Calculated properties

According to MS-PBEl, a nanosheet of niobium titanium telluride NbTi2Te6 (space group C2/m) (1 layer) has a work function of 4.62 eV.
At the PBEsol level, the (010) surface of palladium antimonide Pd3Sb2 (space group Ibam) (10.9 Å film) shows a work function of 4.53 eV.
According to optB88-vdW, the (11-20) surface of Pd3Au2In2Sn intermetallic (space group R3m) (11.1 Å film) has a work function of 4.68 eV.
At the WC level, the (110) surface of MgLaYAg intermetallic (space group P4mm) (10.6 Å film) shows a work function of 3.35 eV.
At the PBEsol level, the (110) surface of Ta8Mo (space group I4/mmm) (13.9 Å film) shows a work function of 4.84 eV.
According to HSE06, the (110) surface of RuNi2Cu2Al5 intermetallic (space group P4/mmm) (8.4 Å film) has a work function of 4.79 eV.
According to MS-B86bl, the D0a NbPt3 (100) surface (4.6 Å film) has a work function of 5.20 eV.
At the r2SCAN level, the (001) surface of Mg2LaY2 intermetallic (space group Cmcm) (11.0 Å film) shows a work function of 3.40 eV.
According to PBEsol, a (10-10) film of Ti2Rh3Cu (about 7 Å thick ({211} on the underlying cubic axes)) has a work function of 4.21 eV.
At the BEEF-vdW level, the (0001) surface of Ba6Sr8Ni intermetallic (space group R-3) (13.9 Å film) shows a work function of 2.62 eV.
According to vdW-DF-C09, a nanosheet of zirconium tantalum sulfide Zr2TaS6 (space group C2/m) (1 layer) (remark: doubtful) has a work function of 5.43 eV.
According to r2SCAN, the (10-11) surface of Ta6V7 intermetallic (space group R-3m) (4.3 Å film) has a work function of 4.13 eV.